DFT results

| crystal | space group | system | theory | remark | result |
|---|---|---|---|---|---|
| C54 TiSi$_{2}$ with Cl substituted on Ti sites at the (113) twin boundary | - | one impurity atom per 0.72 nm², a being the shortest cell edge and c the longest | DFT (r2SCAN) | not checked against measurements; the solute relaxes over 1 Å off that site | energy change on moving the solute from a substitutional site in bulk TiSi$_{2}$ to the most stable segregation site -3.09 eV |
| Si2H6 adsorbed on amorphous Al2O3 with 7.2 F per nm² | - | coverage 0.90 per nm², intact | HSE06-D3//r²SCAN+rVV10 | not checked against measurements; one small patch, and a learned potential made the glass; the surface is metastable, as it has a lower form | adsorbate binding energy E$_{b}$ (more negative = stronger binding) -0.71 eV |
| Ru(cyclo[CCHCHCHCH])* on Ru(10-11) | - | - | optB88-vdW//rev-vdW-DF2 | the same calculation in rev-vdW-DF2 missed its lab check | reaction energy of formation from solid ruthenium, gaseous CH$_{4}$ and gaseous H$_{2}$ 4.87 eV |
| surface step SiH$_{3}$OC(CF$_{3}$)(CHC(CF$_{3}$)(O))* → SiH$_{2}$OC(CF$_{3}$)(CHC(CF$_{3}$)(O))* + H* on the Cu(111) surface | - | - | rev-vdW-DF2 | it probably has a faster way to split | transition-state Si–H bond length for the bond being broken 1.93 Å; magnitude of the TS imaginary frequency with the slab atoms held fixed 502 cm^-1; net Bader charge of the adsorbate at the transition state -0.87 e; ΔZPE‡ (forward) -0.10 eV |
| amorphous 1:1:2 indium-gallium-zinc oxide | - | In atom (bonded to 5 O; 3.91 Å from the defect) at interstitial H (charge -1; as H on metal; nearest metals Zn at 1.6 Å, Zn at 1.9 Å, Zn at 2.6 Å, Ga at 2.8 Å and Zn at 3.2 Å) | HSE06 on r²SCAN geometries | such values missed their lab check, which had only other elements; a learned potential made the glass; usually not the lowest form at this charge | ¹¹⁵In C_Q -124 MHz |
| removal of one neutral bromine atom from SnCl$_{3}$Br⁺ in vacuum to leave SnCl$_{3}$⁺ | - | - | ωB97M-V//ωB97X-D3(BJ) | not checked against measurements | ΔE$_{diss}$(0 K) 0.82 eV |
| gas-phase reaction CoCp(CO)2 → CoCp(CO) + CO | - | - | CCSD(T)//PBE0-D3(BJ) | the same calculation in ωB97M-V missed its lab check; a large T1 diagnostic | reaction enthalpy Δ$_{r}$H at T = 298 K 177.2 kJ mol⁻¹ |
| Nb$_{5}$Pd$_{4}$As$_{4}$ | No. 87 | relaxed using the r2SCAN functional | r²SCAN + SOC + Boltzmann transport with a constant mean free path | the same calculation in r2SCAN missed its lab check | ordinary low-field Hall coefficient R$_{H}$ for B ∥ a at 295 K (negative for electrons) 1.90 ×10⁻¹⁰ m³/C; low-field ordinary R$_{H}$ (295 K, H ∥ c) 7.51 ×10⁻¹⁰ m³/C; direction-averaged ordinary low-field Hall coefficient R$_{H}$ at 295 K (negative for electrons) 3.77 ×10⁻¹⁰ m³/C |
| a-SiO$_{2}$/(010) β-Ga$_{2}$O$_{3}$ heterostructure | - | O atom (bonded to 3 Ga at 1.83 to 1.93 Å; 5.3 Å into the β-Ga2O3 from the interface) in a stack | r²SCAN ΔSCF on HSE06 geometries | atoms' shifts narrowly missed their lab check; one small model of the interface | O 1s BE shift vs. the mean BE inside β-Ga$_{2}$O$_{3}$ 0.10 eV |
| amorphous In-Zn-O with In:Zn = 1:1 | - | O atom (bonded to 1 In and 2 Zn; to 1 In and 3 Zn without the defect; 2.35 Å from the defect) at interstitial H (charge -1; as a hydroxyl; nearest metals In at 2.6 Å, In at 2.7 Å, In at 2.7 Å, Zn at 2.9 Å and Zn at 3.1 Å) | HSE06 on r²SCAN geometries | such values missed their lab check; a learned potential made the glass; metals trap two of the electrons, and in HSE06 such forms are almost never as stable as charge +1; includes a lasting rearrangement of the glass | C_Q(¹⁷O) -4.53 MHz |
| Si | - | C$_{\mathrm{i}}$-O$_{\mathrm{i}}$, charge +1, spin 1/2, about Cs symmetry, nucleus: O with 3 Si at 1.77 to 1.84 Å, part of the defect, 2.53 Å from the atom with the most spin | hybrid DFT (HSE06) | sensitive to the k-mesh | ¹⁷O isotropic hyperfine coupling constant 3.13 MHz; ¹⁷O dipolar hyperfine coupling T (A∥ = a$_{iso}$ + 2T) 0.39 MHz; eQV_zz/h at the ¹⁷O nucleus 6.08 MHz; quadrupole asymmetry parameter 0.39; ∫(ρ↑ − ρ↓) dV over the atom's Voronoi cell -0.001 electrons; local p-channel spin population (PAW-sphere projection) -0.003 electrons |
| elementary step SiCl$_{2}$I$_{2}$* + * → SiClI$_{2}$* + Cl* on tetragonal MoSi$_{2}$(112) with Si termination | - | - | harmonic transition-state theory on RPBE//rev-vdW-DF2 | the path may rise further; the barrier may be far too high, as the path may not begin at the reactant's lowest pose; only an estimate, as no saddle converged | log10 k$_{b}$ (s⁻¹ per site, unit coverages) at 300 °C 0.9; log10 of the reaction probability per gas-surface collision at 300 °C -8.1 |
| the gas-phase ion-pair formation e⁻ + SnO2 → SnO⁺ + O⁻ + e⁻ | - | - | CCSD(T)//ωB97X-D3(BJ) | not checked against measurements | minimum energy thermochemically required for the reaction at 0 K 10.83 eV |
| clean (100) facet of TiN | - | ordered monolayer of the phosphonic acid C12H27O3P (R-PO(OH)2 → RPO3H* + ½ H2, R = dodecyl), surface density 3.74 molecules per nm², 1 in each cell | rev-vdW-DF2 | not checked against measurements | energy of reaction per attached molecule starting from the unfunctionalised substrate and the gas (negative if downhill) -3.90 eV; grafting energy per unit area from the vapour onto the ungrafted surface (negative = favourable) -14.6 eV/nm²; Φ$_{bare}$ 3.20 eV |
| gas-phase dissociative ionization e⁻ + GeCl4(NHMe2) → GeCl3(NHMe2) + Cl⁺ + 2 e⁻ | - | - | PBE0-D3(BJ)//ωB97X-D3(BJ) | not checked against measurements | minimum energy thermochemically required for the reaction at 0 K 16.17 eV |
| the reaction SiF* + H* → HF* + Si* on Si-terminated NiSi2(111) | - | - | RPBE//rev-vdW-DF2 | not checked against measurements | reaction energy E$_{rxn}$, non-interacting separate adsorbates 0.83 eV |
| reaction SiO* → O* + Si* on Si-terminated MnP-type RhSi(011) (axes b < a < c) | - | - | optB88-vdW//rev-vdW-DF2 | the same calculation in rev-vdW-DF2 missed its lab check | reaction barrier measured from the adsorbed reactant 1.28 eV; E$_{TS}$ relative to the gas-phase reactant -1.65 eV |
| bare Mo(110) | - | reaction MoOF4 → MoF4* + O* at a full inhibitor layer of butanethiol (bound by BuSH → C4H9S* + ½ H2; 5.9 per nm²), less one molecule per cell,, 1.54 nm² cell | r²SCAN+rVV10 | not checked against measurements; the inhibitors move aside, over an unknown barrier; the top may be a constrained point on the way into the layer | transition-state level, with the zero of energy at the separated reactants -1.38 eV; shift of the transition-state energy by the inhibitor, inhibited less uninhibited surface, each at its best site 2.71 eV |
| NiSi | Pnma | N trapped at a vacancy of Ni, N next to 3 Si and 1 Ni | DFT (r2SCAN) | not checked against measurements | binding energy of interstitial nitrogen to the vacancy excluding ZPE (positive for attraction) 1.98 eV; vacancy trapping energy of interstitial nitrogen with zero-point correction (positive when trapping is favorable) 1.98 eV |
| interstitial hydrogen in amorphous indium gallium zinc oxide (In:Ga:Zn = 1:3:2) | - | site average | r²SCAN + transition-state theory | a learned potential made the glass; not checked against measurements | log10 k$_{hop}$(100 °C) in s⁻¹, minimum-E$_{a}$ H⁺ transfer to a neighbouring O, defect charge +1 4.9; log10 k$_{hop}$(250 °C) in s⁻¹, minimum-E$_{a}$ H⁺ transfer to a neighbouring O, defect charge +1 7.2; log10 k$_{hop}$(400 °C) in s⁻¹, minimum-E$_{a}$ H⁺ transfer to a neighbouring O, defect charge +1 8.4 |
| amorphous Ga-Zn-O with Ga:Zn = 5:1 | - | H atom (of a hydroxyl; nearest O at 0.983 and 1.78 Å; its O has Ga at 1.86 Å (which has 4 O), Ga at 1.90 Å (5 O)) at interstitial H (charge +1; as a hydroxyl; nearest metals Ga at 2.4 Å, Ga at 2.6 Å, Ga at 2.6 Å, Ga at 2.8 Å and Ga at 3.4 Å) | HSE06 on r²SCAN geometries | such values missed their lab check, which had only other elements; a learned potential made the glass; includes a lasting rearrangement of the glass | ²H NMR quadrupolar coupling parameter C_Q 0.239 MHz; η (EFG) 0.11 |
| pseudomorphic Cu on bare Ta-terminated theta-TaN(0001) | - | - | RPBE | the same calculation in r2SCAN+rVV10 missed its lab check on wetting | wetting energy per atom for monolayer 1 (relative to unstrained bulk metal, negative if wetting is favorable) -0.41 eV; differential formation energy per atom of monolayer 2 (reference: unstrained bulk metal) 0.02 eV; differential formation energy per atom of monolayer 3 (reference: unstrained bulk metal) 0.21 eV; change in surface energy on adding the first monolayer, relative to the bulk metal -0.89 J m⁻²; −E$_{ads}$ per atom for the first monolayer, relative to free atoms (positive = bound) 3.45 eV |
| first intermediate (IM1) in the aqueous reaction of the H$_{2}$PO$_{4}$⁻ ion with Si(OH)$_{3}$-N(SiH$_{3}$)$_{2}$ (silicon nitride cluster model, Si-N cleavage) | - | 3 further explicit waters, etchant at 1 mol/L, associative path; at this point: adduct | ωB97M-V/SMD//B3LYP-D4 | - | Wiberg bond order (WBO) of the silicon–nitrogen bond to the leaving group 0.69; central Si atomic charge (IAO) 1.82 e; partial charge on the leaving nitrogen from intrinsic atomic orbital analysis -1.34 e |
| an isolated pair of neutral Ne and Hf atoms | - | lowest electronic state found | scalar-relativistic r²SCAN | - | highest occupied molecular orbital energy at a separation of 0.6 Å -2.97 eV; highest occupied molecular orbital energy at a separation of 0.7 Å -3.17 eV; highest occupied molecular orbital energy at a separation of 0.8 Å -2.97 eV; highest occupied molecular orbital energy at a separation of 0.9 Å -4.12 eV; highest occupied molecular orbital energy at a separation of 1 Å -3.69 eV; highest occupied molecular orbital energy at a separation of 1.1 Å -3.21 eV |